Compound & Space group & Functional & Remark & Vickers hardness (empirical model) [GPa] & Longitudinal sound speed in the polycrystalline material [km s⁻¹] & Polycrystalline shear wave velocity [km s⁻¹] & Debye temperature (elastic) [K] & measured \\
\hline
zinc-blende GaAs & - & MACE-MPA-0 (machine-learned potential) & - & 5.015 & 4.629 & 2.556 & 295.5 & Knoop hardness 750 kgf/mm² (300 K), longitudinal speed of sound 5.24 km/s, transverse speed of sound 3.35 km/s (300 K), Debye temperature 348 K (zinc blende, from elastic constants) \\
In4N3P & P-43m & PBEsol & - & 6.308 & 5.146 & 2.585 & 331.4 & - \\
Sn7Ge & P-43m & GFN1-xTB (tight binding) & - & 2.501 & 3.794 & 1.698 & 178.4 & - \\
Ga4SbAs3 & P-43m & PBE & doubtful & 3.644 & 4.186 & 2.176 & 246.4 & - \\